First-principles data

DFT (LDA) gives the (10-10) surface of La4In3 [R-3] (8.4 Å thick) (remark: doubtful: it includes the strain energy of another functional's geometry) a surface energy per unit area of 0.92 J/m2.